Simulation summary

With r2SCAN+rVV10, we obtain for the reaction Si-N + HBr → Si-Br + H-N of one molecule with one Si-N bond in amorphous SiCN:H dielectric whose H atomic fraction is 39% (represented by Si₃₆N₂₂C₂₈H₅₄) (at one 1.76 Å bond picked for a low transition state, with the attacked Si bonded to 1 H, 1 N and 2 C, and the leaving N to 3 Si at angles of 112° and 128° to the bond) (remark: the glass is a bond-switching model; a higher saddle may lie on the way) a computed Γ-point band gap of the cell at the transition state of 3.60 eV.